Simulation summary

* a-Al₂O₃ with an OH site density of 7.2 sites/nm², reaction HfCp2Me2 → Hf(C5H5)2Me* + Me* (HfCp2Me2 = bis(cyclopentadienyl)dimethylhafnium), lateral cell area: 1.11 nm²: r2SCAN+rVV10 (remark: this method missed its lab check on barriers; one patch of a glass that a learned potential made; other bonds change too; the slab has a lower form) ΔE‡ relative to the separated reactants 0.15 eV
* bare W(110), reaction SiH(NMe2)3 → Si(NMe2)3* + H* (SiH(NMe2)3 = tris(dimethylamino)silane) at a full inhibitor layer of aniline (bound by aniline → C6H6N* + ½ H2; 2.0 per nm²), less one molecule per cell,, 1.48 nm² cell: rev-vdW-DF2//r2SCAN+rVV10 (remark: not checked against measurements; from a constrained structure, not a true saddle) ΔE‡ relative to the separated reactants -2.19 eV
* a-SiO₂ with an OH site density of 4.1 sites/nm², reaction [C2H2N3]* + Hf(NMe2)4 → NMe2* + [C2H2N3]Hf(NMe2)3 (Hf(NMe2)4 = tetrakis(dimethylamido)hafnium) at a full inhibitor layer of 1,2,4-triazole (bound by triazole + OH* → C2H2N3* + H2O; 3.4 per nm²), lateral cell area: 1.45 nm²: r2SCAN+rVV10 (remark: not checked against measurements; from a constrained structure, not a true saddle; one patch of a glass that a learned potential made; the slab has a lower form) ΔE‡ relative to the separated reactants -0.30 eV, surface reaction barrier starting from the adsorbed state 0.77 eV
* amorphous Si₃N₄, surface groups: 4.3 NH₂/nm² + 4.3 NH/nm², reaction [C5H7O2]* + Hf(OiPr)4 → OiPr* + [C5H7O2]Hf(OiPr)3 (Hf(OiPr)4 = tetraisopropoxohafnium) at a full inhibitor layer of acetylacetone (enol) (bound by Hacac + NH2* → C5H7O2* + NH3; 3.4 per nm²), less one molecule per cell,, lateral cell area: 1.16 nm²: optB88-vdW//r2SCAN+rVV10 (remark: not checked against measurements; its edge-sharing tetrahedra may be unusually reactive; one patch of a glass that a learned potential made; the slab has a lower form) ΔE‡ relative to the separated reactants 1.30 eV, final-state energy with products adsorbed, relative to reactants at infinite separation -0.96 eV, ΔEr for non-interacting reactants going to non-interacting products -0.48 eV